Calculated properties

optB88-vdW predicts that C2HgN2 (I-42d) (+3% shear strain between [110] and [001]) has a theoretical smallest direct gap of 5.060 eV. HSE06+D3(BJ) predicts that SOF2 (P21/c) (at 1 GPa) has a theoretical smallest direct gap of 6.676 eV. HSE predicts that Mg3HgSe2Te2 (Amm2) has a theoretical smallest direct gap of 1.679 eV and a median energy of the optical transitions of 5.971 eV. vdW-DF predicts that ZrO2 (zirconium oxide) (P4_2/nmc) ([100], [001] shear strain component = +0.75%) has a theoretical smallest direct gap of 3.990 eV. Measurements on ZrO2 (tetragonal, P42/nmc) find a smallest direct gap of 5.87 eV (film, nanostructure, 5 nm layers in Al2O3 nanolaminate, Al2O3 absorption subtracted, optical transmission and reflection). HSE predicts that Ga6NP4As (P3m1) (at p = 10 GPa) (remark: doubtful: the run may have ended in a false, metastable or unconverged electronic or spin state) has a theoretical smallest direct gap of 0.212 eV. HSE06+D3 predicts that Mo2W2S7Te (P3m1) has a theoretical smallest direct gap of 1.583 eV and a hole mass (harmonic mean over directions) of 1.225 m_e. DD-r2SCANH gives kyanite (Al2SiO5) ((001) in-plane biaxial strain of +1%) (remark: doubtful: a label or description may not fit the structure that was computed) a theoretical smallest direct gap of 9.664 eV. In experiments on unstrained Al2SiO5 (kyanite, P-1), the band gap is 9.4 eV (300 K, normal-incidence specular reflectance). HSE06+D3(BJ) gives C3HClO3 (P21/c) a theoretical smallest direct gap of 5.886 eV. r²SCAN gives LaAlTiO5 (lanthanum aluminum titanium oxide) (C2/c) ((001) in-plane biaxial strain of -1.5%) a theoretical smallest direct gap of 3.939 eV. DD-PBE0 predicts that In2Si2O7 (C2/m) has a theoretical smallest direct gap of 5.948 eV. HSE gives InAlSbAs (P3m1) a theoretical smallest direct gap of 0.646 eV. SCAN0 predicts that HP-clinoenstatite MgSiO3 ([001], [010] shear strain component = +3.6%) has a theoretical smallest direct gap of 7.955 eV. In experiments on unstrained MgSiO3 (enstatite, Pbca), the band gap is 8.8 eV (300 K, normal-incidence specular reflectance). r2SCAN0 predicts that Sr3Mg2P4 (strontium magnesium phosphide) (C2/m) ((100) in-plane biaxial strain of +1%) (remark: doubtful) has a theoretical smallest direct gap of 1.408 eV. HSE predicts that BaPb2O3 (barium lead oxide) (C2/c) (at p = 2 GPa) has a theoretical smallest direct gap of 2.777 eV and a median energy of the optical transitions of 6.213 eV. GGA-PBEsol gives KAgPtF6 (P312) (+2% biaxial strain in the (0001) plane, other dimensions held) a theoretical smallest direct gap of 2.177 eV. HSE06+D3(BJ) predicts that Mo3S4Se2 (P3m1) has a theoretical smallest direct gap of 1.283 eV. PBE0 predicts that SrSnTeO6 (P312) has a theoretical smallest direct gap of 5.528 eV. DD-RSH-CAM gives palmierite-type Ba3V2O8 (+1% uniaxial strain parallel to [1-100]) a theoretical smallest direct gap of 7.242 eV and a median energy of the optical transitions of 11.33 eV. In the lab, unstrained Ba3V2O8 (rhombohedral, R-3m) shows an optical gap of 4.0 eV (fundamental absorption boundary, optical absorption). WC predicts that wurtzite MgSe (P63mc) (-0.75% uniaxial strain along [11-20]) has a theoretical smallest direct gap of 2.578 eV. Experiment gives unstrained MgSe (zinc blende, F-43m) a band gap of 4.05 eV (300 K). HSE predicts that In3GaAs3P (Cm) has a theoretical smallest direct gap of 0.781 eV and a median energy of the optical transitions of 4.376 eV. HSE predicts that SrCaCu2As2 (strontium calcium copper arsenide) (P-3m1) (-0.75% uniaxial strain parallel to [0001]) has a theoretical smallest direct gap of 1.085 eV. rVV10 gives RnF3 (P2_1/c) (lattice fixed to that of XeF3) a theoretical smallest direct gap of 2.363 eV. evGW@r2SCAN predicts that Na4CdAs2 (R-3m) has a theoretical smallest direct gap of 1.873 eV. optPBE-vdW gives Ba2TiSnO6 (P4/mmm) a theoretical smallest direct gap of 1.980 eV. GGA-PBEsol predicts that Cs3KAg2As2 (cesium potassium silver arsenide) (Pm) (lattice fixed to that of Cs3KAg2P2) has a theoretical smallest direct gap of 0.965 eV. r2SCAN+D3(BJ) gives SeO2 (Pmc2_1) ((100) in-plane biaxial strain of -1.5%) a theoretical smallest direct gap of 4.275 eV. HSE06@PBE gives GaAlN2 (gallium aluminum nitride) (Cm) ((001) in-plane biaxial strain of -2.4%) a theoretical smallest direct gap of 4.455 eV. QSGW predicts that HHgOF (Pmn2_1) has a theoretical smallest direct gap of 3.277 eV. DFT-LDA predicts that C5FeO5 (C2/c) (at p = 1 GPa) has a theoretical smallest direct gap of 3.537 eV. PBE0+SOC gives Li2SiSeO6 (R3) a theoretical smallest direct gap of 6.626 eV, a shear modulus (Hill average) of 56.42 GPa, a Young's modulus (Hill average) of 143.8 GPa, an elastic constant C11 of 371.8 GPa, an elastic constant C12 of 119.7 GPa and an elastic constant C13 of 9.64 GPa. LDA (VWN) gives rhombohedral Ba2BiSbO6 a theoretical smallest direct gap of 2.681 eV. HSE06+D3 predicts that C7H5P (Pc) has a theoretical smallest direct gap of 4.145 eV.